At the PBE+U level, orthorhombic BaMnF4 (#36) shows a net spin moment of 0.00 μ_B/atom. According to DFT-r2SCAN, monoclinic Al3As2Sb (#8) (+3% biaxial strain in the (001) plane) has a volume of 25.9 Å³ per atom. According to revPBE, Mo2RhNiAl4 (R-3m) (at 12 GPa) has a D(E) averaged from about 0.2 eV below to about 0.2 eV above EF of 1.052 states/eV per atom. At the SevenNet-l3i5 (machine-learned potential) level, Sn3ZnO4 (Pm-3m) shows a volume of 15.2 Å³ per atom. According to SevenNet-l3i5 (machine-learned potential), rhombohedral InGa3O6 (#148) (R-3 order with 50% unlike pairs) has an enthalpy of formation of -1.72 eV per atom. According to DFT-PBEsol, tetragonal WNi2 (#139) (remark: doubtful: it includes the strain energy of another functional's geometry) has an enthalpy of formation of -0.03 eV per atom. According to DFT-PBE, B1 MgSe (+2.4% biaxial strain in the (111) plane, other dimensions held) has a strain energy of 10.43 meV/atom and an average in-plane stress (σxx + σyy)/2 (tensile > 0) of 3.240 GPa. According to PET-OMAD-S (machine-learned potential), orthorhombic RhCu3 (#65) (+1.5% biaxial strain in the (001) plane, other dimensions held) (remark: without LO-TO splitting) has a highest Γ-point phonon frequency of 254 cm^-1.